First-principles data

r2SCAN predicts that the (221) surface of ZrIr2Zn in Cmcm has a surface energy σ of 2.04 J/m^2.
r²SCAN+rVV10 gives the (3 1 2) facet of RbAlTe2 in I-42d a surface energy σ of 0.41 J/m^2.
r2SCAN gives the (101) surface of Ba2HfZrN4 in I-4 (remark: may be polar) a surface energy σ of 1.42 J/m^2.
r²SCAN+rVV10 predicts that the (1 0 0) facet of CdZn3As2Cl2 in Pmc2_1 has a surface energy σ of 0.56 J/m^2.
r²SCAN+rVV10 predicts that the (2 1 0) facet of VSe2 in Pnnm has a surface energy σ of 0.79 J/m^2.
r²SCAN+rVV10 gives the (0001) facet of Lu3MgAs3Te in P-3m1 a surface energy σ of 0.13 J/m^2.
r2SCAN gives the (02-21) surface of Mg2Ni3Pt in R-3m a surface energy σ of 1.71 J/m^2.
r²SCAN+rVV10 gives the (1 0 -2) facet of CaCo2O4 in P2/m (no spin) a surface energy σ of 1.88 J/m^2.
r2SCAN gives the (3 -1 1) facet of TlDy15O23(O2) in P1 a surface energy σ of 1.08 J/m^2.
r2SCAN gives the (1 0 1) facet of ZnSnN2 in P-4m2 (remark: may be polar) a surface energy σ of 2.01 J/m^2.
r2SCAN gives the (11-21) facet of Ga2AlP3 in P3m1 a surface energy σ of 1.08 J/m^2.
r2SCAN predicts that the (1 0 0) facet of Y3GaC in Pnma (remark: perhaps lowered by a distortion) has a surface energy σ of 1.24 J/m^2.
r2SCAN predicts that the (1 0 0) facet of KLiBaSrH6 in F-43m (remark: perhaps lowered by a distortion) has a surface energy σ of 0.35 J/m^2.
r2SCAN gives the (30-31) facet of LiLaNi in P-62m (no spin) a surface energy σ of 0.74 J/m^2.
r2SCAN gives the (10-11) facet of Tc3Co in R-3m a surface energy σ of 2.94 J/m^2.
r²SCAN+rVV10 predicts that the (02-21) surface of Al16Sb19 in R3 (remark: may be polar) has a surface energy σ of 0.84 J/m^2.